Calculated properties

As measured, HfO2 (phase not stated) has a band gap of 5.8 eV (approximate value). Calculations on cotunnite HfO2 in Pnma, #62 with DD-PBE0 yield a calculated max. energy gap near EF of 5.190 eV and a calculated gap between the highest occupied and lowest unoccupied levels of 5.190 eV. Calculations on the Pt_Ag defect in CsRb2Ag3Bi2 in R-3m, #166 (1 in 12) with HSE12s yield a calculated max. energy gap near EF of 0.672 eV, a total spin magnetic moment of the cell of 1 μB and a largest on-site spin moment of 0.285 μB.